First-principles data

- tetragonal HoCoCd2Ga3 (space group P-4m2, no. 115): DFT (PBE) atomic volume 19.5 Å³/atom
- InGaPAs (space group Pm), +3% biaxial strain in the (100) plane: DFT-LDA atomic volume 24.5 Å³/atom
- cubic ZrTa2 (space group Fd-3m, no. 227): DFT (PBEsol) atomic volume 19.7 Å³/atom
- CePbAl2O6 (space group R32): DFT (PBE) atomic volume 11.1 Å³/atom